DFT results

Calculations on neutral interstitial Cu in Ba₂ScTaO₆ (#38) (30-atom supercell) with DFT (PBE) (remark: doubtful) yield a net spin magnetization integrated over the cell of 0.110 μ_B and a largest on-site spin moment of 0.026 μ_B.

Calculations on vanadium incorporated on the Sn sublattice in stannite CZTSe (sublattice concentration 1/4) with DFT (r2SCAN) yield a net spin magnetization integrated over the cell of 1.069 μ_B and a largest on-site spin moment of 1.598 μ_B.

Calculations on Zn incorporated on the Ga sublattice in In₃GaSe₂S₂ (#156) (-3% (0001) epitaxial strain, dopant fraction 1/4) with PBE+D3(BJ) (remark: doubtful: the moment doesn't fit the electron count, so bands are partly filled on this k-mesh) yield a net spin magnetization integrated over the cell of 0.555 μ_B and a largest on-site spin moment of 0.029 μ_B.

Calculations on neutral antisite Se on the W sublattice in WMoSe₄ (#187) (24-atom supercell) with DFT (LDA) yield a net spin magnetization integrated over the cell of 0.001 μ_B and a largest on-site spin moment of 0.000 μ_B.

Calculations on Mo incorporated on the Al sublattice (site 2 of 2) in Al₂InGaO₆ (#146) (sublattice concentration 1/8) with DFT (PBEsol) yield a net spin magnetization integrated over the cell of 2.996 μ_B and a largest on-site spin moment of 1.551 μ_B.

Calculations on Cd incorporated on the Li sublattice in Li₂BaSrF₆ (#123) (12.5% Cd substitution) with DFT (LDA) yield a net spin magnetization integrated over the cell of 1 μ_B and a largest on-site spin moment of 0.349 μ_B.

Calculations on Ag incorporated on the Mg sublattice in MgLu₂S₄ (#141) (sublattice concentration 1/4) with PBE0 (remark: doubtful) yield a net spin magnetization integrated over the cell of 0.000 μ_B and a largest on-site spin moment of 0.000 μ_B.

Calculations on a neutral H vacancy (site 1 of 2) in H2Mg2SiO5 (Cm) (40-atom cell) with DFT (LDA) yield a net spin magnetization integrated over the cell of 1 μ_B.

Calculations on Sn substituting for Sb in a sheet of InSbSe2Te (25% Sn) with DFT (PBE) (remark: doubtful) yield a net spin magnetization integrated over the cell of 0.000 μ_B and a largest on-site spin moment of 0.000 μ_B.

Calculations on Mg incorporated on the Ag sublattice (site 2 of 2) in Ag₃Cu₃N₂ (#115) (sublattice concentration 1/12) with DFT (LDA) (remark: doubtful) yield a net spin magnetization integrated over the cell of 0.000 μ_B and a largest on-site spin moment of 0.000 μ_B.

Calculations on neutral antisite Si on the Te sublattice in chromium silicon telluride (#148) (30-atom supercell) with rVV10 (remark: doubtful: the moment doesn't fit the electron count, so bands are partly filled on this k-mesh) yield a net spin magnetization integrated over the cell of 17.75 μ_B and a largest on-site spin moment of 3.015 μ_B.

Calculations on Ti incorporated on the Ga sublattice (next to 4 P) in In₄Ga₂P₃Sb₃ (#156) (25% Ti substitution) with DFT (PBEsol) yield a net spin magnetization integrated over the cell of 1.048 μ_B and a largest on-site spin moment of 0.715 μ_B.

Calculations on neutral antisite Sb on the In sublattice (next to 1 As and 3 Sb) in In₂AsSb (#156) (36-atom supercell) with DFT (LDA) (remark: doubtful) yield a net spin magnetization integrated over the cell of 0.000 μ_B.

Calculations on As incorporated on the O sublattice (site 1 of 2) in Li₂TaNbO₆ (#146) (sublattice concentration 1/24) with DFT (PBE) yield a net spin magnetization integrated over the cell of 1 μ_B and a largest on-site spin moment of 0.284 μ_B.

Calculations on neutral antisite Sb on the In sublattice (site 6 of 6) in In₆As₅Sb (#156) (36-atom supercell) with DFT (PBEsol) (remark: doubtful) yield a net spin magnetization integrated over the cell of 0.233 μ_B and a largest on-site spin moment of 0.021 μ_B.

With vdW-DF, we obtain for a neutral N vacancy defect in aluminum nitride (#166) (+0.8% biaxial strain in the (111) plane, 32-atom supercell) (remark: doubtful: the cell isn't fully relaxed) a net spin magnetization integrated over the cell of 1 μ_B and a largest on-site spin moment of 0.100 μ_B.